Calculations on LiTaSiO5 (P21/c, monoclinic) with r2SCAN + SOC yield a spin-splitting energy ΔE (VB) of 0.00 meV, a k-linear spin-splitting coefficient of the valence band of 0.00 eV Å, a conduction band spin-splitting energy of 0.00 meV and a conduction-band spin-splitting coefficient α of 0.00 eV Å.

Calculations on Zr4PtAl (I422, tetragonal) with DFT (r2SCAN) yield a DOS at E_F with SOC of 0.81 per eV per atom and a SOC-corrected cohesive energy of 5.77 eV per atom.

With DFT (r2SCAN), we obtain for NpH3 (Cmc21) a calculated band gap of 0.58 eV.

With DFT (r2SCAN), we obtain for Mo2N (Pmm2, orthorhombic) a worst-axis ρ_0λ of 34.1 ×10⁻¹⁶ Ω m².

With DFT (r2SCAN), we obtain for SrPt2B2C (I4/mmm, tetragonal) an imaginary part of the dielectric constant due to interband transitions at 0.5 eV of 11, an imaginary part of the dielectric constant due to interband transitions at 0.75 eV of 13, an imaginary part of the dielectric constant due to interband transitions at 1 eV of 17, an imaginary part of the dielectric constant due to interband transitions at 1.25 eV of 20, an imaginary part of the dielectric constant due to interband transitions at 1.5 eV of 20 and an imaginary part of the dielectric constant due to interband transitions at 2 eV of 19.

Calculations on the 119Sn Mössbauer spectrum of La4Sn2Si (C2/m) with DFT (r2SCAN) yield a δ(Sn) relative to CaSnO3 or SnO2 of 1.92 mm/s, an electric quadrupole splitting at the tin nucleus of -1.69 mm/s, an electric field gradient (EFG) V_zz at tin nuclei of 20.2 ×10²¹ V/m² and an EFG asymmetry parameter η at the Sn site of 0.26.

Calculations on CsRbOsO4 (I-4, tetragonal) with hybrid DFT (HSE06) yield a calculated band gap of 2.87 eV.

With DFT (r2SCAN), we obtain for Li2La2Ge3 (Cmcm, orthorhombic) a perceptual lightness L* of 74, a redness (a*) of 0.00, a b* value of 1 and a C* (CIELAB color) of 1.

With r2SCAN+U, we obtain for TlPuO3(SeO3) (P1, triclinic) a mean Tl Bader volume of 31.5 Å^3, a mean Pu Bader volume of 14.4 Å^3, a mean Se Bader volume of 16.2 Å^3 and a mean O Bader volume of 17.1 Å^3.

With r2SCAN+rVV10, we obtain for AlGeTe (R-3m, rhombohedral) a mean Bader charge on aluminum atoms of 1.90 e, a mean Bader charge on germanium atoms of -0.55 e and a mean Bader charge on tellurium atoms of -1.35 e.

Calculations on Hg2V2O7 (Pnma) with DFT (r2SCAN) yield a mean Hg Bader volume of 18.8 Å^3, a mean V Bader volume of 6.6 Å^3 and a mean O Bader volume of 12.8 Å^3.

Calculations on Ni5GeO4(BO3)2 (Pmc21, orthorhombic) with r2SCAN+U yield a formation energy per atom of -1.73 eV per atom.

Calculations on Sr4Ru6O18Cl (I23, cubic) with hybrid DFT (HSE06) yield a calculated smallest direct gap of 0.61 eV.

With DFT (r2SCAN), we obtain for Ni4P3S5 (R3) a net spin moment of 0.09 μ_B/atom.

Calculations on Th3Ni5 (P-62m, hexagonal) with DFT (r2SCAN) yield a Drude plasma energy ħΩ_p of 3.46 eV, a √⟨v_F²⟩ of 3.92 ×10⁵ m/s, a product of electrical resistivity ρ and carrier mean free path λ of 17.5 ×10⁻¹⁶ Ω m², a smallest intraband plasma frequency of 3.07 eV, a maximum plasma frequency of 4.14 eV and a figure of merit ρλ along the optimal transport axis of 12.1 ×10⁻¹⁶ Ω m².

Calculations on Sc4Cu3Au2 (C2/m, monoclinic) with DFT (r2SCAN) yield a R(450 nm) of 40 %, a R(550 nm) of 43 %, a R(633 nm) of 54 % and a R(650 nm) of 55 %.

Calculations on ScPd2 (Pnma, orthorhombic) with DFT (r2SCAN) yield an unscreened Drude ħω_p of 3.76 eV, a minimum principal-axis bare plasma energy ħω_p,min of 3.65 eV, a lowest-energy plasmon of 9.84 eV, a solar-weighted absorptance of an optically thick sample of 47 %, a T_vis of a 10 nm film of 28 % and a hyperbolic window width of 0.00 eV.

With DFT (r2SCAN), we obtain for Au2InSb (P-6m2, hexagonal) a volume-normalized absorption cross section of a small nanosphere in water (400–700 nm) of 13 μm²/μm³ and a volume-normalized absorption cross section of a small nanosphere in water (700–1350 nm) of 3.8 μm²/μm³.

With r2SCAN+U, we obtain for MnNbF6 (Fm-3m, cubic) an electric field gradient (EFG) V_zz at manganese nuclei of 3.25 ×10²¹ V/m², an EFG asymmetry parameter η at the Mn site of 0.00, a Mn quadrupolar coupling magnitude of 26.0 MHz, a highest zero-field quadrupole resonance frequency of the Mn nuclei of 7.79 MHz, an electric field gradient (EFG) V_zz at niobium nuclei of 12.2 ×10²¹ V/m² and an EFG asymmetry parameter η at the Nb site of 0.00.

With DFT (r2SCAN), we obtain for Y8Pd2Au (C2/m, monoclinic) a total spin magnetic moment with spin-orbit coupling of 0.66 μB per formula unit.

With DFT (r2SCAN), we obtain for CuHg3S4 (Pmn21, orthorhombic) a D(E_F) of 0.44 per eV per atom.

Calculations on MgPd5Cu4 (P4/mmm, tetragonal) with DFT (r2SCAN) yield a real permittivity ε′ at 633 nm of -9.2 and an optical dielectric constant (imaginary part, 633 nm) of 19.

Calculations on MnCu5 (Cmmm, orthorhombic) with DFT (r2SCAN) yield a local magnetic moment on Mn of 3.88 μB.

With DFT (r2SCAN), we obtain for ScAgIn (P63/mmc, hexagonal) a mean Bader charge on scandium atoms of 1.44 e, a mean Bader charge on silver atoms of -0.98 e and a mean Bader charge on indium atoms of -0.46 e.